When (111) cleavage through a layer of substitutional Cr on Al sites in Al [#225] (3.63 Cr atoms/nm² (1 per 4 primitive surface cells), charge-neutral supercell, cleaved between atomic layers 2.30 Å apart) is calculated with r2SCAN meta-GGA (remark: not checked against measurements), the energy per unit cross-sectional area to cleave into two relaxed surfaces is 1.984 J/m².
We ran r2SCAN+rVV10 on r2SCAN geometries on (100) cleavage of Pt [#225] (fracture between adjacent planes of atoms initially 1.97 Å apart) (remark: not checked against measurements) and found that its relaxed work of separation W_sep in the 1×1 surface cell (both surfaces combined) is 4.95 J/m², its unrelaxed work of separation (both surfaces combined) is 5.02 J/m² and its peak cohesive stress in unrelaxed cleavage, approximated by the stress at r2SCAN's peak-stress opening is 32.5 GPa.